Computed values

| crystal | symmetry | system | method | remark | directionally averaged hole effective mass (harmonic mean) [mₑ] |
|---|---|---|---|---|---|
| demicheleite-(I) (bismuth sulfoiodide) | - | - | GLLB-SC | doubtful | 0.958 |
| MoSe4W | Pmma, no. 51 | 2D sheet, 1-layer-thick film | r2SCAN+rVV10 | - | 0.535 |
| CaCdH4O4 | P2/m, no. 10 | - | LDA | doubtful | 1.180 |
| boron nitride (BN) | P-6m2, no. 187 | 2D sheet, 1-layer-thick film | GLLB-SC | - | 0.765 |
| SnGeSeTe | Pmc21 | - | r²SCAN | - | 0.307 |
| GaInS2 | R3m, no. 160 | 2D sheet, N = 2 layers | revPBE+D3(BJ) | - | 3.704 |
| Hf3S4Se2 | C2/m | sheet, 1 layer | rev-vdW-DF2 | - | 0.220 |
| Pb6S5Se | P2/m | - | GGA-PBEsol | doubtful | 0.125 |